First-principles data

We ran r²SCAN+rVV10 on the (111) surface of cubic bixbyite Y2O3, initially clean, after substitution of 2 Br for each of 1.5 O atoms per nm² (1.94 nm² slab cell) (remark: from a provisional projection) and found that its ⟨ICOHP⟩ of Br–Y bonds, added Br bound to 3 Y is -2.18 eV and its mean Br-Y bond order (ICOBI) for added Br bonded to 3 Y is 0.34.